Computed values

Au2 Cs2 Se1 Te1 (No. 12), 2/2 SL
functional: HSE06
mean nearest-neighbour (NN) distance of tellurium for a coordination number of 2: 2.592 Å
mean nearest-neighbour (NN) distance of selenium for a coordination number of 2: 2.434 Å

Cs1 Ga1 K1 Pb2 Tl1 (No. 6), 2/2 SL
functional: r2SCAN
theoretical density: 6.309 g cm⁻³
nearest-neighbor distance averaged over all atoms: 3.225 Å
unit-cell edge length a: 9.301 Å
b-axis lattice constant: 4.912 Å
lattice parameter c: 9.915 Å
lattice parameter β (conventional cell): 90.07 deg

Cd3 S1 Se1 Te4 Zn3 (No. 6), 1/1 SL
functional: PBEsol
remark: doubtful: the gap is so narrow that the bands may be inverted
hole effective mass (harmonic mean over directions): 0.133 m_0

rutile VO2 (P42/mnm)
functional: PBEsol
calculated energy band gap: 0.00 eV
lab value: VO2 (monoclinic): band gap 0.7 eV (semiconducting phase below 67 C)

SrSbO2Cl (P21/m)
functional: MACE-MPA-0 (machine-learned potential)
Voigt–Reuss–Hill shear modulus: 19.51 GPa
Hill-averaged Young's modulus: 48.92 GPa
polycrystalline Poisson's ratio ν (Hill average): 0.254
aggregate compressional wave velocity V_P: 3.739 km s⁻¹
transverse elastic wave velocity in the polycrystal: 2.148 km s⁻¹
Debye temperature (elastic): 254.5 K

Ba1 Nb1 O6 Ru1 Sr1 (No. 216), 1/1 SL
functional: r2SCAN
density of states within about 0.4 eV of the Fermi energy: 0.261 states/eV per atom
spin polarization near E_F: -86.45 %
max. atomic spin moment m_s: 0.794 μ_B

Cu1 Li1 P2 Sr2 (No. 25), 2/2 SL
functional: r2SCAN
K_0: 56 GPa

O8 Si2 Sn1 Zr1 (No. 82), 1/1 SL
functional: rigid-ion Morse (force field)
K_0: 232 GPa

D03 Fe3Ga (Fm-3m)
functional: r2SCAN+SOC
total magnetic moment per atom: 1.82 Bohr magnetons per atom

Co1 Ir1 Mo2 Rh2 Ta2 (No. 47), 1/1 SL
functional: PBEsol
average volume per atom: 14.5 Å³ per atom

Ir1 Pt1 W2 (No. 10), 4/4 SL
functional: r2SCAN
theoretical density: 20.73 g cm⁻³
nearest-neighbor distance averaged over all atoms: 2.723 Å
unit-cell edge length a: 4.894 Å
b-axis lattice constant: 2.762 Å
lattice parameter c: 17.90 Å
lattice parameter β (conventional cell): 90.06 deg

Sn2Sb2O4ICl (Amm2)
functional: LDA
remark: doubtful: it includes the strain energy of another functional's geometry
formation energy from the elements: -1.25 eV/atom

Ge1 O3 Sr1 (No. 221)
functional: r2SCAN
formation energy from the elements: -2.48 eV/atom

Cr1 Mo1 P2 (No. 164), 3/3 SL
functional: HSE06
average volume per atom: 13.0 Å³ per atom

Br6 Ge1 Li1 Na1 Pb1 (No. 146)
functional: PBEsol+D3(BJ)
remark: doubtful: it includes the strain energy of another functional's geometry
formation energy from the elements: -1.24 eV/atom

Nb4Cr2IrRh (P4/mmm), 1 + 1 superlattice
functional: r2SCAN-L
remark: doubtful: it includes the strain energy of another functional's geometry
formation energy from the elements: -0.20 eV/atom

Si1 Ti1 Zr1 (No. 129), 1/1 SL
functional: r2SCAN
K_0: 117 GPa

scheelite-type CaSeO4
functional: HSE06
calculated energy band gap: 5.80 eV

TaIr5 (C2/m)
functional: LAK
remark: doubtful: it includes the strain energy of another functional's geometry
formation energy from the elements: -0.40 eV/atom

S3 Sr1 (No. 41)
functional: HSE06
formation energy from the elements: -1.12 eV/atom

ordered Fe3Al0.5Ga0.5 (No. 59), 2/2 SL
functional: r2SCAN+SOC
total magnetic moment per atom: 1.77 Bohr magnetons per atom

Sr2La2CoRh (C2/m), 2 + 2 superlattice
functional: r2SCAN+rVV10
density of states within about 0.4 eV of the Fermi energy: 0.929 states/eV per atom

Ag1 Au1 (No. 129), 4/4 SL
functional: r2SCAN
remark: doubtful: the cells may differ in a second way, such as a distortion that only some of them made, so their differences needn't come from the stated change
nearest-neighbor distance averaged over all atoms: 2.846 Å
unit-cell edge length a: 3.422 Å
lattice parameter c: 12.02 Å
mean nearest-neighbour (NN) distance of gold for a coordination number of 8: 2.850 Å
mean nearest-neighbour (NN) distance of silver for a coordination number of 8: 2.847 Å

HfTiNb4 (C2/m), 2 + 2 superlattice
functional: HSE06
remark: doubtful: the cells may differ in a second way, such as a distortion that only some of them made, so their differences needn't come from the stated change
density of states within about 0.4 eV of the Fermi energy: 0.935 states/eV per atom

Rh3 Ru1 Zr4 (No. 38)
functional: PBEsol
density of states within about 0.4 eV of the Fermi energy: 0.520 states/eV per atom

Pd1 Ta2 (No. 140)
functional: PBEsol
density of states within about 0.4 eV of the Fermi energy: 0.865 states/eV per atom

L12 TiRh3
functional: HSE06
calculated energy band gap: 0.00 eV
lab value: band gap 0 eV (a metal, no gap)

Co1 In1 Ni2 Sb1 (No. 187)
functional: PBEsol
formation energy from the elements: -0.10 eV/atom

O3 Sr2 V1 (No. 164)
functional: r2SCAN
remark: not the ground state
formation energy from the elements: -2.62 eV/atom

Ag2ScAlO4 (P2/c), 2 + 2 superlattice
functional: PBEsol
average electronic part of the relative permittivity: 6.185
static refractive index n(0) averaged over directions: 2.487

Fe1 V1 (No. 221)
functional: r2SCAN
remark: doubtful
density of states within about 0.4 eV of the Fermi energy: 0.953 states/eV per atom
spin polarization near E_F: 39.75 %
max. atomic spin moment m_s: 1.840 μ_B
lab value: ordered moment 1.14 μB (CsCl type, ordered, for Fe, approximate, derived from sublattice moments of 80% ordered sample)

Ag2 Ba1 Ge2 (No. 139)
functional: MGGAC
calculated energy band gap: 0.00 eV